Computed values

| Formula | Symmetry | Case | Method | Calculated min. direct gap [eV] |
|---|---|---|---|---|
| Cd2ZnSeTe2 | Cmc21 | (100) surface, 13.2 Å film | sX-LDA | 1.944 |